Computed values

- clean TiN (100) facet, inhibitor layer of 1,3-dimethylimidazol-2-ylidene (bound by IMe → C5H7N2* + ½ H2), 1.78 nm² periodic slab model: RPBE//r²SCAN+rVV10 (remark: r2SCAN+rVV10 missed its lab check on layers' densities and losses) saturation uptake per unit area, until sites run out or further molecules gain over 0.5 eV less than the first 2.8 molecules per nm²
- amorphous HfO2 with 6.7 OH/nm², inhibitor layer of pinacolborane (bound by HBpin + H* → BC6H12O2* + H2), 1.19 nm² periodic slab model: HSE06-D3(BJ)//r²SCAN+rVV10 (remark: r2SCAN+rVV10 missed its lab check on layers' densities and losses; one patch of a glass that a learned potential made; sensitive to the site; the full layer is bonded otherwise than a lone molecule) saturation uptake per unit area, until sites run out or further molecules gain over 1.1 eV less than the first 3.3 molecules per nm²